Computed values

HfO2 (amorphous, bare surface), reaction [C6H6N]* + Ru(tmm)(CO)3 → [C6H6N]Ru(tmm)(CO)2* + CO (Ru(tmm)(CO)3 = tricarbonyl(trimethylenemethane)ruthenium) at a full inhibitor layer of aniline (bound by aniline → C6H6N* + H*; 1.7 per nm²), less one molecule per cell,, 1.19 nm² supercell, gas pressure 10 Pa
functional: transition-state theory on ωB97M-V//r2SCAN+rVV10
remark: not checked against measurements; an unconfirmed saddle; one patch of a glass that a learned potential made; the reference layer relaxed to a lower form; with estimated vibrations
common logarithm of the forward reaction rate coefficient (per second, from the adsorbed state) at 250 °C: -2.2